Calculations on the 90° Shockley partial dislocation on the basal plane in indium(III) nitride (InN) (P63mc) (Burgers vector 1/3⟨1-100⟩, line along ⟨11-20⟩, glide plane (0001), core structure: glide set, with the double-period reconstruction, dipole array with cores 17 Å apart) with LAK on r²SCAN geometries (remark: the same calculation in HSE06 missed its lab check; the cell has little or no gap, so it may not be converged; bands overlap or are partly filled) yield a HOMO position above bulk Ev, both cores considered, bulk bandgap 0.23 eV of 1.03 eV and a lowest unoccupied level relative to the bulk VBM (over both cores, bulk band gap 0.23 eV) of 1.03 eV.
Calculations on MoCl5 adsorbed on a full inhibitor layer of butylphosphonic acid (bound by BuPO3H2 + OH* → PC4H10O3* + H2O; 3.3 per nm²), less one molecule per cell, on a-HfO2 with an OH site density of 6.7 sites/nm² (1.19 nm² surface unit cell) with HSE06-D3(BJ)//r²SCAN+rVV10 (remark: not checked against measurements; includes a rearrangement of the surface; one patch of a glass that a learned potential made) yield an adsorption energy for molecular (undissociated) adsorption, negative if favorable of -1.53 eV.
With r²SCAN, we obtain for an O atom (bonded to 2 In and 2 Zn; 3.93 Å from the defect) at interstitial H (charge +1; as a hydroxyl; nearest metals Zn at 2.2 Å, Zn at 2.3 Å, In at 2.4 Å, Zn at 2.8 Å and In at 2.9 Å) in a-In-Zn-O (cation ratio In:Zn = 1:1) (remark: not checked against measurements; a learned potential made the glass; without the cell's charged background, about 0.2 eV higher per unit of positive charge; with the core hole its sign may differ) an initial-state O 1s binding energy relative to the average for oxygen in the defect-free film of 0.00 eV and a defect-induced initial-state shift in the O 1s binding energy of the same atom of 0.20 eV.
Calculations on the point defect Si(Hf) in hafnon (hafnium orthosilicate) (charge +1, spin 1/2, about C1 symmetry, nucleus: Si with 5 O at 1.74 to 1.87 Å and 1 Si at 2.54 Å, part of the defect, 3.05 Å from the atom with the most spin) with r²SCAN on HSE06 geometries (remark: a lower, rearranged state exists) yield a ∫(ρ↑ − ρ↓) dV over the atom's Voronoi cell of -0.002 electrons.